GGA-PBEsol run on Sr2Zr3O8 (110) [C2/m], 5.6 Å thick film finished: E_vac − E_VBM = 5.54 eV
r2SCAN meta-GGA run on La5Ge2Sb [Fmmm], neutral Sb vacancy, 32-atom cell finished: average outward movement of the atoms coordinating the defect site = -0.010 Å, maximum displacement of a host atom from its unrelaxed position = 0.821 Å
r²SCAN+D3(BJ) run on In2PSb [P3m1], neutral antisite In on the P sublattice (site 2 of 3), supercell size: 36 atoms (remark: doubtful: the moment doesn't fit the electron count, so bands are partly filled on this k-mesh) finished: calculated HOMO-LUMO gap = 0.000 eV
DD-r²SCANH run on HfGeSiN4 [Cm] finished: calculated widest gap in the density of states around EF = 3.305 eV, calculated HOMO-LUMO gap = 3.305 eV
r2SCAN meta-GGA run on NbMo11Al4 [I-42m] finished: lattice parameter a = 7.022 Å, lattice parameter c = 9.924 Å
SevenNet-l3i5 (machine-learned potential) run on Pd3In [Pm-3m], substitutional Be on the Pd site, on 1 of 24 sublattice sites finished: substitutional energy = 0.04 eV
GAM run on GaTeSiAs [P3m1], sheet, 1 layer (remark: doubtful) finished: electron affinity (EA) = 4.04 eV
SevenNet-l3i5+D3(BJ) (machine-learned potential) run on Cs2MoOF5 [I4mm] finished: arithmetic mean of the Voigt and Reuss shear moduli = 4.62 GPa, Young's modulus (Voigt–Reuss–Hill average) = 12.45 GPa, single-crystal elastic constant C11 = 19.73 GPa, single-crystal elastic constant C12 = 10.22 GPa, single-crystal elastic constant C13 = 10.80 GPa, single-crystal elastic constant C33 = 19.24 GPa
r2SCAN meta-GGA run on YTaGe [P4/nmm], (100) surface, 10.0 Å film finished: mean density of states in a window of roughly ±0.2 eV centred on EF = 0.810 states/eV per atom
GGA-PBEsol run on HfTiMo2N4 [C2/m], (010) surface, 4.3 Å film finished: mean density of states in a window of roughly ±0.2 eV centred on EF = 0.679 states/eV per atom
HSE06 hybrid DFT run on Co6Ni3Cu [Amm2] (remark: doubtful: it includes the strain energy of another functional's geometry) finished: formation enthalpy = -0.04 eV atom⁻¹
r2SCAN meta-GGA run on TlCuZrSe3 [Cmcm], neutral interstitial Zr, supercell size: 36 atoms finished: calculated widest gap in the density of states around EF = 0.203 eV, calculated HOMO-LUMO gap = 0.000 eV
r2SCAN meta-GGA run on CaMo2O6 [C2/m] (remark: doubtful) finished: conduction-band effective mass = 1.20 m₀
HISS run on Y2Sc5GaN8 [C222], neutral interstitial N, supercell size: 32 atoms finished: calculated HOMO-LUMO gap = 1.632 eV, net spin magnetisation per cell = 1 μ_B
GGA-PBEsol run on Li2HCl (11-20) [R-3m], 11.6 Å thick film finished: electron affinity (EA) = 1.77 eV
r2SCAN meta-GGA run on zinc-blende SiGe, substitutional Ru on the Si site, on 1 of 16 sublattice sites (remark: doubtful) finished: average bond length at the dopant site (4 nearest neighbors) = 2.380 Å
HSE06 hybrid DFT run on HfFePtAl (110) [F-43m], 6.6 Å thick film finished: calculated VBM–CBM gap = 0.00 eV
HSE06 hybrid DFT run on LaPtPdIn (11-20) [R3m], 6.9 Å thick film (remark: doubtful: it includes the strain energy of another functional's geometry) finished: specific surface energy = 1.10 J/m^2
GGA-PBEsol run on zirconium disulphide (ZrS2) [P63mc], substitutional As on the S site (site 1 of 2), on 1 of 16 sublattice sites (remark: doubtful) finished: net spin magnetisation per cell = 0.219 μ_B, largest on-site spin moment = 0.035 μ_B
r2SCAN meta-GGA run on Cu2RhSe4 [P2/m], neutral N interstitial, 28-atom cell, from the pure elements finished: ΔEf = 2.60 eV
PET-OMAD-S (machine-learned potential) run on Pd8Zn3P2 [Cmmm] (remark: doubtful: it relaxed to a cell whose proportions differ from the given one's by over 8%) finished: bulk modulus = 155 GPa
HSE06 hybrid DFT run on Cs2NbOCl5 [I4mm], neutral Cs vacancy, 36-atom cell finished: calculated widest gap in the density of states around EF = 3.148 eV, net spin magnetisation per cell = 1 μ_B, largest on-site spin moment = 0.252 μ_B
HSE12s run on CoRuNi4Cu6 [Cm] (remark: doubtful) finished: net magnetization = 0.64 Bohr magnetons per atom
r²SCAN+rVV10 run on CaMg2AsSb (11-20) [P3m1], 13.5 Å thick film (remark: doubtful: it includes the strain energy of another functional's geometry) finished: specific surface energy = 0.87 J/m^2